TiPt6In (P4/mmm), neutral Ti vacancy, 32-atom cell, from the pure elements by DFT-PBEsol → energy of formation 4.8 eV
ZnTe (P-3m1), neutral H interstitial, 36-atom cell, Zn-rich by PET-MAD-S 1.6 (machine-learned potential) (remark: doubtful: it includes the strain energy of another functional's geometry) → energy of formation 0.9 eV
Y2Pd3CuGa4 intermetallic (P-4m2), neutral vacancy on the yttrium sublattice, 30-atom cell, from the pure elements by PET-MAD-S 1.6 (machine-learned potential) (remark: doubtful: it relaxed to a cell whose proportions differ from the given one's by over 8%) → energy of formation 4.0 eV
FeZn2Al6 intermetallic (P-62m), neutral vacancy on the zinc sublattice, 27-atom cell, from the pure elements by DFT-HSE06 (remark: doubtful: it includes the strain energy of another functional's geometry) → energy of formation 1.1 eV
RhAu2Bi4 intermetallic (C2/m), neutral antisite bismuth on the rhodium sublattice, 28-atom cell, from the pure elements by DFT-HSE06 (remark: doubtful: it includes the strain energy of another functional's geometry) → energy of formation 2.0 eV
ruthenium indium bismuth oxide RuIn2BiO8 (Cmmm), neutral vacancy on the indium sublattice, 24-atom cell, from the pure elements by MACE-MPA-0 (machine-learned potential) → energy of formation 6.4 eV
HfNbCN (P3m1), neutral vacancy on the hafnium sublattice (next to 6 N), 32-atom cell, from the pure elements by DFT-HSE06 (remark: doubtful: it includes the strain energy of another functional's geometry) → energy of formation 3.9 eV
Sc2TiNi9 intermetallic (P4/mmm), neutral interstitial boron, 48-atom cell, from the pure elements by MACE-MPA-0 (machine-learned potential) → energy of formation -1.3 eV
LaYAl2 (Fm-3m), neutral Y vacancy, 32-atom cell, from the pure elements by DFT-PBEsol (remark: doubtful) → energy of formation 2.5 eV
Sb4Se3 (R-3m), neutral vacancy on the selenium sublattice (6-fold site), 28-atom cell, Sb-rich by r²SCAN+rVV10 (remark: doubtful: it includes the strain energy of another functional's geometry) → energy of formation 1.5 eV
tantalum niobium titanium carbide Ta4Nb2TiC7 (Cm), neutral vacancy on the carbon sublattice (site 7 of 7), 42-atom cell, from the pure elements by optB88-vdW (remark: doubtful: it includes the strain energy of another functional's geometry) → energy of formation 0.8 eV
Tl2SnTe5 (Fmmm), neutral Tl-on-Te antisite (site 2 of 4), 32-atom cell, from the pure elements by r²SCAN+SOC (remark: doubtful: it includes the strain energy of another functional's geometry) → energy of formation 0.0 eV
ordered Ba0.75Sr0.25Mg2 (P3m1), neutral vacancy on the magnesium sublattice (site 1 of 4), 36-atom cell, from the pure elements by PET-OMat-S (machine-learned potential) → energy of formation 0.6 eV
cadmium mercury zinc telluride Cd2Hg2Zn3Te7 (Cm), neutral vacancy on the tellurium sublattice (site 5 of 7), 42-atom cell, from the pure elements by DFT-r2SCAN → energy of formation 1.7 eV
barium lutetium bismuth oxide Ba2LuBiO6 (C2/m), neutral vacancy on the barium sublattice, 30-atom cell, from the pure elements by DFT-HSE06 (remark: doubtful: it includes the strain energy of another functional's geometry) → energy of formation 10.7 eV
ordered Ga0.125Al0.875P (P3m1), neutral antisite aluminum on the gallium sublattice, 64-atom cell, from the pure elements by N12 (remark: doubtful: it includes the strain energy of another functional's geometry) → energy of formation -0.2 eV